First-principles data

Within mTASK, the (001) facet of intermetallic Fe3Pt2Pd (P2/m) (19.6 Å film) is found to have a vacuum work function of 4.29 eV.

Within r2SCAN+SOC, the (10-10) surface of Ti3Ir2Zn3 (P-62m) (18.1 Å film) is found to have a vacuum work function of 4.15 eV.

Within LDA, the (110) facet of intermetallic NiAgAl2 (P4/mmm) (6.1 Å film) is found to have a vacuum work function of 4.78 eV.

The (100) surface of SbTeSe (C2/m) (6.3 Å film) was studied in mTASK, where its vacuum work function equals 5.18 eV.